We ran r2SCAN on Lu2CoGa4Ge2 (I4/mmm) and found that its D_calc is 8.70 g/cm3, its energy above the lowest-energy combination of other phases is -17 meV per atom, its cohesive energy is 4.15 eV per atom and its density of states at the Fermi energy is 0.21 per eV per atom.
We ran r2SCAN on the lithium tantalum oxide Li7TaO6 (P1) and found that its D_calc is 4.33 g/cm3, its energy above the lowest-energy combination of other phases is 15 meV per atom and its cohesive energy is 4.97 eV per atom.
When chalcopyrite cadmium silicon diarsenide is calculated with r2SCAN, the D_calc is 5.04 g/cm3 and the energy above the lowest-energy combination of other phases is -48 meV per atom. Measurements on it find a density of 5.117 g/cm³ (chalcopyrite, X-ray).
When CoTcAs2O6 (C2/c) is calculated with r²SCAN+U, the D_calc is 5.05 g/cm3 and the energy above the lowest-energy combination of other phases is 80 meV per atom.
We ran r2SCAN on trirutile-type nickel(II) antimonate and found that its D_calc is 6.60 g/cm3, its energy above the lowest-energy combination of other phases is -131 meV per atom and its cohesive energy is 4.50 eV per atom.
We ran r2SCAN on the nickel cobalt selenide Ni2CoSe4 (C2/m) and found that its D_calc is 7.00 g/cm3, its energy above the lowest-energy combination of other phases is 69 meV per atom, its cohesive energy is 3.76 eV per atom and its density of states at the Fermi energy is 0.37 per eV per atom.
We ran r2SCAN on the molybdenum carbide Mo3C2 (R-3c) and found that its D_calc is 8.86 g/cm3, its energy above the lowest-energy combination of other phases is 75 meV per atom, its cohesive energy is 6.49 eV per atom and its density of states at the Fermi energy is 0.75 per eV per atom.
When the W-Be compound WBe12 (I4/mmm) is calculated with r2SCAN, the D_calc is 4.47 g/cm3, the energy above the lowest-energy combination of other phases is -30 meV per atom, the cohesive energy is 4.23 eV per atom and the density of states at the Fermi energy is 0.09 per eV per atom.
When hexagonal RbMgF3 (P63/mmc) is calculated with r²SCAN+rVV10, the D_calc is 4.05 g/cm3, the energy above the lowest-energy combination of other phases is 9 meV per atom and the cohesive energy is 4.65 eV per atom.
When Pd (Fm-3m) is calculated with r2SCAN, the D_calc is 11.80 g/cm3, the cohesive energy is 4.10 eV per atom and the density of states at the Fermi energy is 1.379 per eV per atom. Experiment gives it a density of 12 g/cm³ (cubic, 293 K) and a cohesive energy of 3.936 eV per atom (sublimation energy).
When Co2Ge (Pnma) is calculated with r2SCAN, the D_calc is 9.30 g/cm3, the energy above the lowest-energy combination of other phases is 81 meV per atom, the cohesive energy is 4.43 eV per atom and the density of states at the Fermi energy is 0.58 per eV per atom. In experiments on Co2Ge (hexagonal, P63/mmc), the density is 8.91 g/cm³.
We ran r2SCAN on the scandium manganese silicide Sc2Mn12Si7 (P-6) and found that its D_calc is 5.30 g/cm3, its energy above the lowest-energy combination of other phases is 40 meV per atom, its cohesive energy is 4.19 eV per atom and its density of states at the Fermi energy is 0.36 per eV per atom.
We ran r2SCAN on the cerium cobalt silicide Ce2Co12Si7 (P-6) and found that its D_calc is 7.45 g/cm3, its energy above the lowest-energy combination of other phases is 31 meV per atom, its cohesive energy is 5.08 eV per atom and its density of states at the Fermi energy is 0.54 per eV per atom.
We ran r2SCAN on A15 Ti3Pd and found that its D_calc is 6.43 g/cm3, its energy above the lowest-energy combination of other phases is -3 meV per atom, its cohesive energy is 4.88 eV per atom and its density of states at the Fermi energy is 0.86 per eV per atom.
We ran r2SCAN on Ni2MnTe3 (P63/mmc) and found that its D_calc is 7.43 g/cm3, its energy above the lowest-energy combination of other phases is 82 meV per atom, its cohesive energy is 3.48 eV per atom and its density of states at the Fermi energy is 0.40 per eV per atom.
We ran r2SCAN on rutile SnO2 (P42/mnm) and found that its D_calc is 6.90 g/cm3, its energy above the lowest-energy combination of other phases is -514 meV per atom and its cohesive energy is 4.85 eV per atom. Experimentally, it has a density of 6.95 g/cm³ (cassiterite, single crystal) and a cohesive energy of 1381.1 kJ/mol (atomisation enthalpy at 298 K).